Within r²SCAN, Ca$_{5}$Ga$_{6}$Y (space group #71) is found to have an average Bader charge of Ca of 1.30 e, an average Bader charge of Y of 1.49 e and an average Bader charge of Ga of -1.33 e. Within r2SCAN+U, Cr$_{2}$O$_{8}$PaZn (space group #22) is found to have an average Bader charge of Zn of 1.47 e, an average Bader charge of Cr of 2.06 e, an average Bader charge of Pa of 3.05 e and an average Bader charge of O of -1.08 e. Within r²SCAN, Ga$_{6}$InMg$_{12}$ (space group #148) is found to have an average Bader charge of Mg of 1.34 e, an average Bader charge of In of -3.55 e and an average Bader charge of Ga of -2.08 e. BiGeRbS$_{4}$ (space group #14) was studied in r2SCAN+rVV10, where its average Bader charge of Rb equals 0.84 e, its average Bader charge of Bi equals 1.42 e, its average Bader charge of Ge equals 1.41 e and its average Bader charge of S equals -0.92 e.